Relaxed structures from a DFT study of an ordered monolayer of the silanetriol C18H40O3Si (O-H* + R-Si(OH)3 → O-Si(OH)2R* + H2O, R = octadecyl) on hydroxylated monoclinic HfO2(001), with 7.6 bridging OH per nm²; 3.79 molecules per nm², 1 per cell

They can include metastable forms, forms that only their symmetry keeps from distorting, and reference structures, such as a clean host or a free molecule. Many lattices were held, and may come from another functional. Learned potentials proposed many of the starting structures, and made any amorphous part.

A slab (18 C, 42 H, 8 Hf, 20 O and 1 Si atoms), relaxed in rev-vdW-DF2 with the first 9 atoms held:
89
Lattice="5.0895 0 0 0 5.1842 0 0 0 60" pbc="T T F"
H 3.29 1.961 1
O 3.83 1.323 1.472
H 0.564 0.193 1.64
O 4.339 3.885 1.774
O 1.187 0.791 2.099
Hf 2.994 4.966 2.691
Hf 5.069 2.405 2.924
O 1.733 3.437 3.217
O 3.591 1.225 4.028
O 4.038 3.885 4.309
O 0.815 1.645 4.833
Hf 2.464 2.775 5.202
Hf 4.705 0.213 5.657
O 1.306 4.267 5.936
O 3.123 1.326 6.619
O 3.619 3.837 6.876
O 0.367 0.902 7.519
Hf 2.069 4.955 7.826
Hf 4.26 2.367 8.275
O 0.856 3.495 8.582
O 2.682 1.266 9.225
O 3.19 3.96 9.46
O 4.987 1.694 10.184
Hf 1.637 2.776 10.433
Hf 3.764 0.199 10.935
O 0.487 4.357 11.287
O 2.257 1.31 11.768
H 1.085 4.935 11.825
O 2.898 3.651 11.988
O 4.305 1.216 12.873
Si 3.022 2.378 13.124
H 0.109 1.441 13.286
O 1.559 1.988 13.934
H 4.784 3.752 14.153
H 2.341 4.887 14.442
C 3.856 3.319 14.569
H 1.497 2.384 14.824
C 3.019 4.452 15.198
H 4.177 2.604 15.356
H 3.686 0.101 15.49
H 0.843 0.569 16.146
H 1.432 3.314 16.244
C 2.191 4.101 16.44
C 1.452 0.146 16.97
H 2.196 0.925 17.232
H 2.847 3.682 17.228
H 4.429 1.657 17.822
H 4.852 4.341 17.894
C 0.541 5.079 18.169
C 4.972 1.181 18.665
H 0.671 1.903 18.957
H 1.12 4.618 18.993
H 3.196 0.296 19.534
H 2.889 2.805 19.504
C 4.009 0.984 19.834
C 3.412 2.297 20.339
H 4.231 2.98 20.638
H 4.539 0.479 20.666
H 1.612 1.459 21.204
H 1.368 3.974 21.196
C 2.444 2.123 21.508
C 1.879 3.446 22.026
H 2.96 1.597 22.336
H 2.713 4.107 22.332
H 0.067 2.625 22.883
H 4.933 5.14 22.885
C 0.905 3.279 23.192
C 0.35 4.605 23.713
H 1.189 0.075 24.022
H 1.412 2.745 24.02
H 3.405 1.119 24.58
H 3.625 3.788 24.568
C 4.465 4.44 24.879
C 3.913 0.581 25.405
H 4.754 1.233 25.713
H 4.971 3.901 25.704
H 1.886 2.281 26.284
H 2.1 4.948 26.26
C 2.942 0.413 26.573
C 2.393 1.736 27.106
H 3.235 2.383 27.42
H 3.448 5.054 27.396
H 0.576 0.929 27.956
H 0.372 3.463 28.017
C 1.421 1.567 28.274
C 0.892 2.897 28.808
H 1.927 1.015 29.089
H 1.715 3.532 29.175
H 0.182 2.751 29.637

A slab (18 C, 42 H, 8 Hf, 20 O and 1 Si atoms), relaxed in rev-vdW-DF2 with the first 9 atoms held:
89
Lattice="5.0895 0 0 0 5.1842 0 0 0 60" pbc="T T F"
H 3.29 1.961 1
O 3.83 1.323 1.472
H 0.564 0.193 1.64
O 4.339 3.885 1.774
O 1.187 0.791 2.099
Hf 2.994 4.966 2.691
Hf 5.069 2.405 2.924
O 1.733 3.437 3.217
O 3.591 1.225 4.028
O 4.036 3.884 4.314
O 0.817 1.641 4.83
Hf 2.46 2.776 5.204
Hf 4.704 0.215 5.657
O 1.301 4.259 5.953
O 3.13 1.332 6.608
O 3.62 3.85 6.893
O 0.373 0.911 7.517
Hf 2.065 4.961 7.844
Hf 4.263 2.374 8.267
O 0.864 3.5 8.623
O 2.717 1.277 9.201
O 3.183 3.954 9.49
O 5.005 1.666 10.173
Hf 1.611 2.791 10.503
Hf 3.851 0.161 10.87
O 0.467 4.284 11.296
H 1.413 0.34 11.645
O 2.121 1.07 11.699
O 2.995 3.548 12.019
O 4.437 1.375 12.87
H 0.346 4.049 13.108
Si 3.654 2.829 13.343
H 4.53 0.691 13.579
O 4.828 3.888 13.886
H 1.599 1.966 14.142
C 2.451 2.409 14.689
H 2.054 3.336 15.139
H 3.507 0.604 15.379
H 1.07 0.276 15.708
C 2.889 1.426 15.79
C 1.671 0.802 16.477
H 3.528 1.94 16.533
H 1.021 1.607 16.868
H 2.715 4.241 17.233
H 0.244 3.781 17.307
C 1.999 5.003 17.599
C 0.748 4.311 18.14
H 2.518 0.349 18.422
H 0.027 5.078 18.485
H 1.749 2.566 18.946
H 4.356 2.108 18.954
C 1.021 3.33 19.279
C 4.846 2.643 19.792
H 4.119 3.411 20.121
H 1.51 3.866 20.116
H 3.326 0.467 20.628
H 0.727 0.886 20.608
C 0.012 1.664 20.938
C 3.829 0.999 21.46
H 3.116 1.78 21.791
H 0.512 2.198 21.769
H 2.279 4.037 22.311
H 4.775 4.412 22.276
C 4.075 0.019 22.608
C 2.795 4.561 23.14
H 4.59 0.547 23.435
H 2.098 0.171 23.471
H 1.221 2.433 23.992
H 3.718 2.779 23.956
C 3.03 3.58 24.288
C 1.741 2.956 24.82
H 1.052 3.759 25.145
H 3.553 4.101 25.114
H 2.651 1.174 25.649
H 0.154 0.832 25.658
C 1.961 1.976 25.973
C 0.664 1.356 26.49
H 5.062 2.162 26.802
H 2.476 2.496 26.806
H 4.124 4.462 27.336
H 1.539 4.747 27.333
C 0.864 0.381 27.65
C 4.645 4.971 28.17
H 3.973 0.605 28.487
H 1.386 0.896 28.48
H 0.403 3.15 29.022
C 4.845 3.99 29.323
H 3.888 3.569 29.669
H 0.235 4.485 30.184

A slab (18 C, 42 H, 8 Hf, 20 O and 1 Si atoms), relaxed in rev-vdW-DF2 with the first 9 atoms held:
89
Lattice="5.0895 0 0 0 5.1842 0 0 0 60" pbc="T T F"
H 3.29 1.961 1
O 3.83 1.323 1.472
H 0.564 0.193 1.64
O 4.339 3.885 1.774
O 1.187 0.791 2.099
Hf 2.994 4.966 2.691
Hf 5.069 2.405 2.924
O 1.733 3.437 3.217
O 3.591 1.225 4.028
O 4.036 3.886 4.313
O 0.816 1.642 4.834
Hf 2.463 2.773 5.205
Hf 4.7 0.216 5.658
O 1.299 4.258 5.953
O 3.13 1.331 6.606
O 3.623 3.848 6.889
O 0.367 0.905 7.528
Hf 2.059 4.953 7.833
Hf 4.285 2.39 8.276
O 0.871 3.503 8.635
O 2.71 1.284 9.19
O 3.177 3.948 9.473
O 4.998 1.735 10.216
Hf 1.649 2.76 10.554
Hf 3.773 0.198 10.814
O 0.514 4.426 11.307
H 1.163 5.132 11.629
O 2.292 1.185 11.705
O 2.982 3.762 12.021
O 4.773 2.123 13.13
H 2.189 1.443 13.444
Si 3.492 3.13 13.474
H 0.523 2.276 13.638
H 4.436 0.078 14.081
O 2.262 2.187 14.105
C 3.931 4.474 14.67
H 2.995 4.947 15.025
H 0.608 3.523 15.552
H 0.748 0.841 15.795
C 4.826 4.124 15.873
C 0.243 0.214 16.554
H 4.273 3.494 16.596
H 4.468 0.81 16.907
H 2.285 1.835 17.423
H 2.046 4.517 17.371
C 1.215 5.167 17.71
C 1.782 1.295 18.251
H 0.711 4.61 18.525
H 0.948 1.951 18.57
H 3.592 0.459 19.101
H 3.834 2.971 19.085
C 2.76 1.121 19.412
C 3.327 2.447 19.92
H 2.254 0.595 20.245
H 2.493 3.109 20.225
H 0.055 1.639 20.779
H 0.262 4.157 20.779
C 4.302 2.289 21.087
C 4.848 3.619 21.606
H 3.797 1.753 21.915
H 4.004 4.267 21.914
H 1.771 0.156 22.481
H 1.581 2.822 22.465
C 0.732 3.463 22.774
C 1.266 4.794 23.303
H 0.416 0.251 23.609
H 0.23 2.917 23.598
H 3.275 1.33 24.187
H 3.086 4 24.171
C 2.234 4.64 24.476
C 2.762 0.788 25.006
H 1.908 1.431 25.3
H 1.728 4.092 25.296
H 4.777 2.499 25.87
H 4.564 5.171 25.901
C 3.718 0.641 26.19
C 4.257 1.977 26.699
H 3.2 0.114 27.017
H 3.41 2.632 26.978
H 0.976 1.2 27.604
H 1.152 3.715 27.55
C 0.122 1.847 27.886
C 0.648 3.193 28.386
H 4.698 1.322 28.717
H 4.884 3.835 28.669
H 2.482 2.441 29.302
C 1.611 3.065 29.565
H 1.989 4.048 29.889
H 1.116 2.594 30.431
